Calculated properties

compound & case & functional & remark & shortest Hf–O bond length [Å] & longest Hf-O bond distance [Å] & Hf–O bond length to the adsorbate [Å] \\
\hline
hydroxylated (-111) face of monoclinic-phase HfO2 bearing 2.3 terminal and 2.3 bridging OH groups per square nanometer & surface Hf atom (bonded to 6 O, and to O of the adsorbate; 1.6 Å below the adsorbate-free surface's top heavy atom; one of 2 alike) beside the adsorbed product of the step O-Si(OEt)3* + H2O → O-Si(OH)(OEt)2* + EtOH (earlier: Si(OEt)4 binds at O-H and loses OEt as EtOH), at a coverage of 0.76/nm² & r2SCAN+rVV10 & the product may have lower forms & 2.03 & 2.22 & 2.19 \\